Formula & Symmetry & Case & Functional & Nearest-neighbor Cd-O distance (charge state +1) [Å] & Magnitude of the Cd displacement from its lattice site for defect charge +1 [Å] & Nearest-neighbor Cd-O distance (charge state 0) [Å] & Magnitude of the Cd displacement from its lattice site for defect charge 0 [Å] & Nearest-neighbor Cd-O distance (charge state -2) [Å] & Magnitude of the Cd displacement from its lattice site for defect charge -2 [Å] \\
\hline
cubic SrTiO3 & Pm-3m & Cd on Ti's site & DFT-HSE06 & 2.10 & 0.11 & 2.12 & 0.12 & 2.14 & 0.00 \\